## In4AlSb5 in I-4, Ti at the Al position (Ti_Al), on 1 of 4 sublattice sites
r²SCAN results
net μ_spin per cell: 1 μB
highest spin magnetic moment among all atomic sites: 0.950 μB

## Ca2Ni in Cmcm, (001) facet, slab thickness = 6.0 Å
HISS results
remark: doubtful: it includes the strain energy of another functional's geometry
surface formation energy: 0.52 J m-2

## Sr2Pb2SiGe in Pmn2_1
MACE-MPA-0 (machine-learned potential) results
G_VRH: 11.18 GPa
aggregate Young's modulus Y (VRH): 30.58 GPa
highest zone-center phonon frequency of the computed cell: 184.6 cm-1
mixing enthalpy with respect to Pnma SrPbSi and Pnma SrPbGe: -1.747 meV atom⁻¹
Hill-averaged Poisson ratio: 0.367
speed of sound (longitudinal, polycrystalline): 2.858 km s⁻¹

## ZrTi4Ir in C2/m
r²SCAN+SOC results
average DOS within approximately ±0.2 eV of the Fermi level: 0.980 states/eV per atom

## AlSiP3 in Pnma, (001) facet, slab thickness = 6.1 Å
r²SCAN results
theoretical VBM–CBM gap: 1.42 eV

## VW3CN3 in P3m1, (11-20) facet, slab thickness = 7.1 Å
r²SCAN results
average nearest-neighbor distance ⟨d_NN⟩: 2.068 Å
geometric slab thickness excluding atomic radii: 5.550 Å
minimum atomic pair distance r_min: 1.949 Å

## YNiGe3 in Cmmm, (100) facet, slab thickness = 6.1 Å
r²SCAN results
surface formation energy: 1.25 J m-2

## Ta5Mo4 in P-3m1, V substituting for Ta (site 3 of 3), 1 in 20
r²SCAN+SOC results
remark: doubtful: it includes the strain energy of another functional's geometry
substitutional energy: 0.21 eV

## diiridium trisulfide in Pbcn, (010) facet, slab thickness = 12.0 Å
mBEEF results
theoretical VBM–CBM gap: 0.20 eV

## Sc4GeO8 in C2/m, neutral vacancy on the O sublattice (V_O) (next to 2 Ge and 1 Sc), supercell of 26 atoms
HSE06 results
theoretical width of the largest electronic gap close to E_F: 3.554 eV
theoretical energy separation between the highest filled and lowest empty states: 3.554 eV

## CaTaPd6 in P4/mmm, neutral vacancy on the Ta sublattice (V_Ta), supercell of 32 atoms
HSE06 results
remark: doubtful
average DOS within approximately ±0.4 eV of the Fermi level: 0.405 states/eV per atom

## zinc thioindate in Cm
HSE06+D3(BJ) results
theoretical VBM–CBM gap: 1.03 eV
experimental value: ZnIn2S4 (phase not stated): band gap = 2.4 eV

## CaCu4SbAs in Cmmm
r²SCAN results
average DOS within approximately ±0.4 eV of the Fermi level: 0.216 states/eV per atom
mixing enthalpy with respect to P42/mnm CaCu4Sb2 and P42/mnm CaCu4As2: 12.69 meV atom⁻¹

## Fe3Al2Si3 in P-1, Zn substituting for Al (15-fold site), 1 in 8
r²SCAN results
cell length a: 4.565 Å
unit-cell parameter b: 6.255 Å
length of lattice vector c: 7.408 Å
average bond length at the dopant site (15 nearest neighbors): 2.770 Å
atomic volume change ΔΩ/Ω_0: 0.084 %

## Si27PC4 in P1, far pair
HSE06 results
remark: doubtful: the cells may differ in a second way, such as a distortion that only some of them made, so their differences needn't come from the stated change
average DOS within approximately ±0.4 eV of the Fermi level: 0.026 states/eV per atom

## Cs2Sb in Pnma, neutral Cs vacancy (11-fold site), 48-atom cell
HSE06 results
remark: doubtful: the result may have an error that comes from the set-up or the analysis
highest spin magnetic moment among all atomic sites: 0.154 μB